DFT results

- RbNaGe2H6 (space group Pm): PBEsol hole mass (harmonic mean over directions) 1.243 m_e, shear modulus (Hill average) 6.82 GPa, Young's modulus (Hill average) 16.28 GPa, Poisson's ratio (Hill average) 0.194, longitudinal speed of sound in a polycrystal 2.579 km/s
- tetragonal MgBe2ZnSe4 (space group P-42m, No. 111): PBEsol hole mass (harmonic mean over directions) 0.368 m_e, shear modulus (Hill average) 30.78 GPa, Young's modulus (Hill average) 79.90 GPa, elastic constant C11 90.62 GPa, elastic constant C12 50.91 GPa
- trigonal HgMg3STe3 (space group P3m1, No. 156): MS-B86bl hole mass (harmonic mean over directions) 0.213 m_e
- orthorhombic Al6PAs4Sb (space group Pmm2, No. 25): PBEsol (remark: doubtful: two programs disagree under PBEsol) hole mass (harmonic mean over directions) 0.461 m_e
- tetragonal KrH2 (space group P42/mnm, No. 136): r2SCAN+rVV10 (remark: doubtful) hole mass (harmonic mean over directions) 3.865 m_e
- orthorhombic Li9Bi2Sb (space group Immm, No. 71): PBEsol (remark: doubtful) hole mass (harmonic mean over directions) 0.232 m_e
- monoclinic MgCdPb4S2Se4 (space group Cm, No. 8): HLE17 hole mass (harmonic mean over directions) 0.603 m_e
- triclinic Sc2Cl2IBr3 (space group P1, No. 1): r2SCAN+D3(BJ) hole mass (harmonic mean over directions) 1.339 m_e, highest zone-centre vibration of the computed cell 321.3 cm⁻¹, energy of mixing from ScClI2 and ScClBr2 in the C2/m structure 4.109 meV/atom